First-principles data

Calculations on the (11-20) surface of BaSrNCl (space group R3m) (7.9 Å thick) with HSE06 yield a calculated electronic band gap of 1.6 eV. With r2SCAN, we obtain for HfPtNiZn (space group F-43m) a formation energy per atom of -0.7 eV/atom. Calculations on a (110) film of La3CuO6 (~10 Å thick, indexed on the ordered crystal's axes, outermost O replaced by Se) with r2SCAN yield a valence band maximum below the vacuum level of 5.8 eV. With LDA, we obtain for the (11-20) surface of ordered Rb0.5K0.5ZnP (space group P-3m1) (6.1 Å thick) a valence band maximum below the vacuum level of 3.7 eV. With BEEF-vdW, we obtain for ordered Al0.25Ga0.75SI (space group Cm) a harmonic mean of the directional hole effective masses of 0.889 m0 and a mixing enthalpy with respect to Pmn21 GaSI and Pmn21 AlSI of 0.837 meV/atom. Calculations on Ta at the Sb position (site 1 of 3) in SbTe (space group P-3m1) (1 out of 18) with r2SCAN+rVV10 yield a total magnetic moment per cell of 1.996 Bohr magnetons and a maximum atom-resolved spin moment of 1.105 Bohr magnetons. Calculations on S at the N position in KDP-type H6AsNO4 (1 out of 4) with PBEsol yield a total magnetic moment per cell of 1 Bohr magnetons. With r2SCAN+SOC, we obtain for the (110) surface of TiTaMo2 (space group Cmcm) (10.3 Å thick) a work function of 4.1 eV. Calculations on NbW3S6Se2 (space group P-6m2) with r2SCAN+rVV10 yield an a-axis lattice constant of 3.234 angstrom and a c of 25.23 angstrom. With HSE03, we obtain for Re at the Mn position in MnPdCu4 (space group F-43m) (1 out of 4) a density of electronic states g(E) within roughly 0.4 eV on either side of the Fermi level of 0.344 states/eV per atom, an electron spin polarization in an energy window around E_F of -8.31 %, a total magnetic moment per cell of 15.2 Bohr magnetons and a maximum atom-resolved spin moment of 4.496 Bohr magnetons. Calculations on the (110) surface of NbIr4Al5 (space group P4/mmm) (8.4 Å thick) with HSE06 yield a work function of 4.9 eV. Calculations on a neutral H interstitial in La2Pt2Au (space group P4/mbm) (30-atom cell) with r2SCAN yield a density of electronic states g(E) within roughly 0.4 eV on either side of the Fermi level of 0.485 states/eV per atom. Calculations on a neutral Ga-on-Co antisite defect in BaCoGa4 (space group Pmma) (relative to the pure elements, supercell of 24 atoms) with PBEsol yield a formation energy E_f of 0.8 eV. Calculations on V4Co2Ni3 (space group Fmm2) with r2SCAN yield a mean Ni–neighbor distance (12 nearest neighbors) of 2.517 angstrom. Calculations on a neutral Zn-on-In antisite defect in ZrRhZnIn (space group F-43m) (calculated in a cell of 32 atoms) with HSE06 yield a density of electronic states g(E) within roughly 0.4 eV on either side of the Fermi level of 0.376 states/eV per atom. With r2SCAN, we obtain for the (110) surface of ScIrCoSn (space group F-43m) (6.7 Å thick) a magnetic moment of 0.3 μB/atom. With r2SCAN, we obtain for Ti4TaRu (space group C2/m) a formation energy per atom of -0.3 eV/atom. With AM05, we obtain for the (010) surface of LaCoC2 (space group Cc) (5.4 Å film) an E_vac − E_CBM of 2.4 eV. Calculations on Ag substituting for Pd in δ-Pd2Al3 (space group P-3m1) (3.57% Ag) with PBEsol yield a density of electronic states g(E) within roughly 0.4 eV on either side of the Fermi level of 0.236 states/eV per atom. With WC, we obtain for Si at the P position (site 5 of 5) in ordered Ga0.4Al0.6P (space group Cm) (1 out of 15) a calculated maximum gap around the Fermi energy of 1.025 eV and a calculated energy gap between occupied and unoccupied states of 0.000 eV. Calculations on a neutral In vacancy in Zr6MnIn2 (space group P-62m) (relative to the pure elements, supercell of 27 atoms) with r2SCAN yield a formation energy E_f of 3.0 eV. With PBEsol, we obtain for the (100) surface of ordered CuIn0.5Ga0.5SeTe (space group C2) (14.7 Å thick) an E_vac − E_CBM of 3.9 eV. Calculations on a sheet of SbSeCl (space group C2/m) (2-layer-thick film) with r2SCAN+D3(BJ)-ATM yield a harmonic mean of the directional hole effective masses of 0.657 m0. With r2SCAN+rVV10, we obtain for I at the Se position (6-fold site) in Bi3Se4 (space group R-3m) (1 out of 16) a substitutional energy of 0.9 eV.